Simulation summary

Calculations on an O atom (bonded to 1 Ga and 2 Zn; 3.07 Å from the defect) at an O vacancy (charge 0; the missing O was bonded to 2 Ga and 1 Zn; nearest metals Ga at 1.5 Å, Ga at 1.6 Å, Zn at 1.6 Å, Zn at 3.7 Å and Ga at 3.8 Å) in a-Ga-Zn-O (cation ratio Ga:Zn = 2:1) with DFT (r2SCAN) (remark: such values missed their lab check; a learned potential made the glass; the sign means little, as η is near 1) yield a ¹⁷O quadrupolar coupling constant C_Q of 3.76 MHz and an asymmetry parameter η of the electric field gradient tensor of 0.92. With DFT (r2SCAN), we obtain for an O atom (bonded to 3 In and 1 Zn at 2.10 to 2.27 Å) in a-In-Zn-O (cation ratio In:Zn = 2:1) (melt-quench model no. 5, without defects) (remark: such values missed their lab check; a learned potential made the glass) a ¹⁷O quadrupolar coupling constant C_Q of 2.65 MHz and an asymmetry parameter η of the electric field gradient tensor of 0.52. With LAK on r2SCAN geometries, we obtain for an O atom (bonded to 1 In and 2 Ga; 3.18 Å from the defect) at an O vacancy (charge +2; the missing O was bonded to 3 In and 1 Ga; nearest metals In at 2.4 Å, In at 2.5 Å, In at 2.5 Å, Ga at 2.5 Å and Ga at 3.2 Å) in In-Ga-Zn oxide (amorphous, 1:4:1 metal atomic ratio) (remark: such values missed their lab check; a learned potential made the glass; includes a lasting rearrangement of the glass) a ¹⁷O quadrupolar coupling constant C_Q of 3.48 MHz. With HSE06 on r2SCAN geometries, we obtain for an O atom (of a hydroxyl; neighbours Ga at 1.91 Å (which has 4 O), Ga at 2.12 Å (5 O); H at 0.967 Å; 0.97 Å from the defect) at interstitial H (charge -1; as a hydroxyl; nearest metals Ga at 2.6 Å, Ga at 2.7 Å, In at 2.9 Å, Ga at 3.0 Å and Ga at 3.4 Å) in amorphous InGaZnO4 (remark: such values missed their lab check; a learned potential made the glass; metals trap two of the electrons, and in HSE06 such forms are almost never as stable as charge +1; includes a lasting rearrangement of the glass) a ¹⁷O quadrupolar coupling constant C_Q of -6.96 MHz and an asymmetry parameter η of the electric field gradient tensor of 0.68. Calculations on an O atom (bonded to 1 Ga and 3 Zn; 3.21 Å from the defect) at an O vacancy (charge +2; the missing O was bonded to 4 Zn; nearest metals Zn at 2.0 Å, Zn at 2.2 Å, Zn at 2.6 Å, Zn at 2.9 Å and Zn at 3.3 Å) in a-Ga-Zn-O (cation ratio Ga:Zn = 1:5) with DFT (r2SCAN) (remark: such values missed their lab check; a learned potential made the glass) yield a ¹⁷O quadrupolar coupling constant C_Q of -3.89 MHz and an asymmetry parameter η of the electric field gradient tensor of 0.75. With DFT (r2SCAN), we obtain for an O atom (bonded to 4 In; 3.02 Å from the defect) at an O vacancy (charge 0; the missing O was bonded to 3 In; nearest metals In at 1.8 Å, In at 2.0 Å, In at 2.6 Å, In at 3.5 Å and In at 3.8 Å) in amorphous In2O3 (a-In2O3) (remark: such values missed their lab check; a learned potential made the glass; the structure isn't a minimum in HSE06) a ¹⁷O quadrupolar coupling constant C_Q of 1.45 MHz and an asymmetry parameter η of the electric field gradient tensor of 0.49. Calculations on an O atom (bonded to 1 In and 2 Ga at 1.84 to 2.18 Å) in a-In-Ga-O (cation ratio In:Ga = 2:1) (melt-quench model no. 8, without defects) with HSE06 on r2SCAN geometries (remark: such values missed their lab check; a learned potential made the glass) yield a ¹⁷O quadrupolar coupling constant C_Q of -3.96 MHz. With LAK on r2SCAN geometries, we obtain for an O atom (bonded to 3 In; 2.74 Å from the defect) at an O vacancy holding two H (charge 0; as two H on metals; the missing O was bonded to 2 In and 2 Ga; nearest metals Ga at 1.6 Å, Ga at 1.9 Å, In at 2.9 Å, In at 3.4 Å and In at 3.5 Å) in In-Ga-Zn oxide (amorphous, 3:2:1 metal atomic ratio) (remark: such values missed their lab check; a learned potential made the glass; includes a lasting rearrangement of the glass) a ¹⁷O quadrupolar coupling constant C_Q of 5.82 MHz. With LAK on r2SCAN geometries, we obtain for an O atom (bonded to 2 Ga and 2 Zn; 2.57 Å from the defect) at an O vacancy (charge +2; the missing O was bonded to 1 In, 1 Ga and 2 Zn; nearest metals Zn at 2.1 Å, Zn at 2.3 Å, In at 2.4 Å, Ga at 2.4 Å and Zn at 3.3 Å) in amorphous In-Ga-Zn oxide (In:Ga:Zn = 2:1:3) (remark: such values missed their lab check; a learned potential made the glass) a ¹⁷O quadrupolar coupling constant C_Q of -3.25 MHz. With DFT (r2SCAN), we obtain for an O atom (bonded to 1 In and 2 Zn; 2.92 Å from the defect) at interstitial H (charge -1; as H on metal; nearest metals Zn at 1.6 Å, Zn at 1.7 Å, Zn at 2.9 Å, Zn at 3.1 Å and Zn at 3.2 Å) in amorphous In-Ga-Zn oxide (In:Ga:Zn = 1:3:6) (remark: such values missed their lab check; a learned potential made the glass; usually not the lowest form at this charge; includes a lasting rearrangement of the glass) a ¹⁷O quadrupolar coupling constant C_Q of 4.48 MHz and an asymmetry parameter η of the electric field gradient tensor of 0.15. Calculations on an O atom (bonded to 2 Ga and 2 Zn at 1.88 to 2.30 Å) in amorphous Ga-Zn oxide (Ga:Zn = 5:1) (defect-free, quenched sample 5) with HSE06 on r2SCAN geometries (remark: such values missed their lab check; a learned potential made the glass) yield a ¹⁷O quadrupolar coupling constant C_Q of -3.33 MHz. Calculations on an O atom (bonded to 2 In and 2 Zn; 3.58 Å from the defect) at interstitial H (charge -1; as a hydroxyl; nearest metals Ga at 2.3 Å, Ga at 2.4 Å, In at 2.8 Å, In at 2.8 Å and Zn at 2.9 Å) in In-Ga-Zn oxide (amorphous, 1:1:2 metal atomic ratio) with DFT (r2SCAN) (remark: such values missed their lab check; a learned potential made the glass; it may ionize in a larger cell; metals trap two of the electrons, and in HSE06 such forms are almost never as stable as charge +1; includes a lasting rearrangement of the glass) yield a ¹⁷O quadrupolar coupling constant C_Q of 2.27 MHz and an asymmetry parameter η of the electric field gradient tensor of 0.37.